Cr3Ta4 (I4/mmm) by PBEsol → formation energy from the elements -0.01 eV atom⁻¹
La2SbO2 (I4/mmm) by SevenNet-l3i5 (machine-learned potential) → formation energy from the elements -2.73 eV atom⁻¹